transition-state theory on rev-vdW-DF2//r2SCAN+rVV10 (no better than guessing on published processes) gives the initial uptake of MoCl5 after the inhibitor tris(dimethylamino)(methyl)silane (100 Pa; a layer with a one-molecule gap in each cell wherever it stays) on bare W(110) versus amorphous Si3N4 with 4.3 NH2 and 4.3 NH per nm² (precursor at 10 Pa) (remark: this method missed its lab check on sticking probabilities; first steps on ideal surfaces, not a film's selectivity; one patch of a glass that a learned potential made; the limits are for a further step that takes 1 s or no time; the slab has a lower form; this approach missed its lab check on selectivity; uptake on Si3N4 may be too high; uptake on W(110) may be too high) a lower bound on the orders of magnitude by which uptake is faster on W(110) than on Si3N4 at 550 °C of 0.4 and an upper end of the range of log10(rate on W(110) / rate on Si3N4) for uptake at 550 °C of 1.4.